HSE06 gives Zn<sub>9</sub>Li (P4/mmm) a density of states within about 0.2 eV of the Fermi level of 0.265 states/eV per atom.
LDA predicts that YSc<sub>2</sub>InN (P4/mmm) has a volume of 18 Å³ per atom.
PBE0 gives tetragonal Cd4SSeTe2 (P-42m) a calculated smallest direct gap of 1.848 eV.
HSE06 predicts that Mn<sub>3</sub>Si (Pm-3n) (on the lattice of Mo3Si) (remark: doubtful) has a lowest optical phonon at the zone centre (negative if imaginary) of 80.41 cm⁻¹.
r2SCAN predicts that half-Heusler HfIrSb has a lowest optical phonon at the zone centre (negative if imaginary) of 163.2 cm⁻¹.
GFN1-xTB (tight binding) gives Al<sub>5</sub>P<sub>3</sub>As<sub>2</sub> (Imm2) (at 2 GPa) a volume of 21 Å³ per atom.
HSE06 predicts that CsYHgBr<sub>6</sub> (P312) (at 2 GPa) has a calculated smallest direct gap of 3.102 eV.
HSE06 gives Cd4MgZnSe5Te (Cm) (-3% biaxial strain in the (001) plane, other dimensions held) a lowest optical phonon at the zone centre (negative if imaginary) of 29.38 cm⁻¹.